{"formula": "K2TlPO4", "sg": "Imm2", "case": "(100) surface, 14.2 Å film", "xc": "LDA", "remark": "doubtful: it includes the strain energy of another functional's geometry", "surface energy [J/m²]": 0.61}
{"formula": "(101)-oriented Nb5AlSn2 surface", "sg": "I4/mcm", "case": "6.9 Å film", "xc": "PET-OMat-S (machine-learned potential)", "surface energy [J/m²]": 1.76}
{"formula": "Cr3B2", "sg": "P4/mbm", "case": "(101) surface, 8.9 Å film", "xc": "SevenNet-l3i5 (machine-learned potential)", "surface energy [J/m²]": 4.36}
{"formula": "(010)-oriented Rb2CaZn2S4 surface", "sg": "C2/m", "case": "5.9 Å film", "xc": "HSE06", "surface energy [J/m²]": 0.60}